Calculated properties

[LAK on r2SCAN geometries] Ge:As (Fd-3m, [As] = 8.1×10²⁰ cm⁻³, 1.85% of Ge sites), regularly spaced neutral dopants, constrained to the pristine r2SCAN cell, no SO coupling, CBM assigned to the L point (remark: the same calculation in HSE06 missed its lab check): calculated electron-induced band gap change in the pristine host (jellium model, equal carrier density) = -0.008 eV
[TASK on r2SCAN geometries] heavily indium-doped germanium (Fd-3m, 3.12% of sites substituted, 1.4×10²¹ cm⁻³), regularly spaced neutral dopants, constrained to the pristine r2SCAN cell, no SO coupling, CBM assigned to the L point (remark: the same calculation in HSE06 missed its lab check; the band edge that is followed isn't the host's outermost in this method): calculated band gap change of the undoped host at the same hole concentration in a jellium background = 0.017 eV
[HSE06 on r2SCAN geometries] F-doped In2O3 (Ia-3, 4.17% of O sites substituted, 1.9×10²¹ cm⁻³), without spin-orbit coupling, periodic arrangement of neutral dopant atoms, undoped bulk r2SCAN cell dimensions (remark: this method missed its lab check): calculated electron-induced band gap change in the pristine host (jellium model, equal carrier density) = -0.203 eV, optical bandgap increase of the undoped host with as many excess electrons in a homogeneous neutralizing background = 1.597 eV, electron effective mass from the plasma frequency (undoped host in jellium, same n) = 0.428 m_e, bare plasma frequency ω_p of the dopant-free host with equally many electrons in jellium = 2.48 eV
[LAK on r2SCAN geometries] F-43m InAs containing 5.6×10²⁰ cm⁻³ of Sn_In defects (3.12% of In sites), neutral dopant repeated periodically, cell clamped at the dopant-free r2SCAN+rVV10 lattice, SO coupling ignored (remark: the same calculation in HSE06 missed its lab check): calculated electron-induced band gap change in the pristine host (jellium model, equal carrier density) = -0.007 eV
[r2SCAN] In2O3 (Ia-3) with Cl on 2.08% of the O sites (9.5×10²⁰ cm⁻³), periodic array of neutral dopants, at the undoped r2SCAN lattice, no spin-orbit coupling (remark: the same calculation in HSE06 missed its lab check): calculated electron-induced band gap change in the pristine host (jellium model, equal carrier density) = -0.020 eV, optical bandgap increase of the undoped host with as many excess electrons in a homogeneous neutralizing background = 1.206 eV, electron effective mass from the plasma frequency (undoped host in jellium, same n) = 0.388 m_e, bare plasma frequency ω_p of the dopant-free host with equally many electrons in jellium = 1.84 eV
[TASK on r2SCAN geometries] F-43m InAs containing 2.8×10²⁰ cm⁻³ of Se_As defects (1.56% of As sites), neutral dopant repeated periodically, cell clamped at the dopant-free r2SCAN+rVV10 lattice, SO coupling ignored (remark: the same calculation in HSE06 missed its lab check): calculated electron-induced band gap change in the pristine host (jellium model, equal carrier density) = -0.011 eV
[TASK on r2SCAN geometries] bulk GaAs (F-43m) in which Si substitutes for 6.25% of the As (N_Si = 1.4×10²¹ cm⁻³), without spin-orbit coupling, periodic arrangement of neutral dopant atoms, undoped bulk r2SCAN cell dimensions (remark: the same calculation in HSE06 missed its lab check): calculated band gap change of the undoped host at the same hole concentration in a jellium background = 0.013 eV, increase in the absorption threshold energy on adding the same number of holes to the undoped host in jellium = 0.648 eV, optical effective mass of the undoped host with the same number of holes in a jellium background = 0.429 m_e, unscreened ħω_p (undoped host, same hole concentration in jellium) = 2.10 eV
[LAK on r2SCAN geometries] Si (Fd-3m) with Ga on 3.12% of the Si sites (1.5×10²¹ cm⁻³), periodic array of neutral dopants, at the undoped r2SCAN lattice, no spin-orbit coupling (remark: the same calculation in HSE06 missed its lab check): calculated band gap change of the undoped host at the same hole concentration in a jellium background = 0.032 eV, optical effective mass of the undoped host with the same number of holes in a jellium background = 0.411 m_e, unscreened ħω_p (undoped host, same hole concentration in jellium) = 2.28 eV
[LAK on r2SCAN geometries] InAs (F-43m) with Ge on 6.25% of the In sites (1.1×10²¹ cm⁻³), periodic array of neutral dopants, at the undoped r2SCAN+rVV10 lattice, no spin-orbit coupling (remark: the same calculation in HSE06 missed its lab check): calculated electron-induced band gap change in the pristine host (jellium model, equal carrier density) = -0.014 eV
[LAK on r2SCAN geometries] Ge-doped β-Ga2O3 (C2/m, 1.67% of Ga sites substituted, 6.3×10²⁰ cm⁻³), neutral dopant in a periodic supercell, site coordinated by 4 O, undoped r2SCAN lattice parameters, C_s site symmetry, without SOC (remark: the same calculation in HSE06 missed its lab check; another form is close in energy, and other methods may prefer it): calculated electron-induced band gap change in the pristine host (jellium model, equal carrier density) = -0.003 eV, optical bandgap increase of the undoped host with as many excess electrons in a homogeneous neutralizing background = 0.826 eV, electron effective mass from the plasma frequency (undoped host in jellium, same n) = 0.393 m_e, bare plasma frequency ω_p of the dopant-free host with equally many electrons in jellium = 1.49 eV
[r2SCAN] tantalum-doped SnO2 (P42/mnm) with [Ta_Sn] = 8.6×10²⁰ cm⁻³ (3.12% of that sublattice), without spin-orbit coupling, periodic arrangement of neutral dopant atoms, undoped bulk r2SCAN cell dimensions (remark: the same calculation in HSE06 missed its lab check): calculated electron-induced band gap change in the pristine host (jellium model, equal carrier density) = -0.005 eV, optical bandgap increase of the undoped host with as many excess electrons in a homogeneous neutralizing background = 1.276 eV, electron effective mass from the plasma frequency (undoped host in jellium, same n) = 0.376 m_e, bare plasma frequency ω_p of the dopant-free host with equally many electrons in jellium = 1.78 eV
[r2SCAN] β-Ga2O3 (C2/m) with Si on 4.17% of the Ga sites (1.6×10²¹ cm⁻³), periodic array of neutral dopants, site beside 4 O, at the undoped r2SCAN lattice, site symmetry m, no spin-orbit coupling (remark: the same calculation in HSE06 missed its lab check): calculated electron-induced band gap change in the pristine host (jellium model, equal carrier density) = -0.020 eV, optical bandgap increase of the undoped host with as many excess electrons in a homogeneous neutralizing background = 1.356 eV, electron effective mass from the plasma frequency (undoped host in jellium, same n) = 0.483 m_e, bare plasma frequency ω_p of the dopant-free host with equally many electrons in jellium = 2.13 eV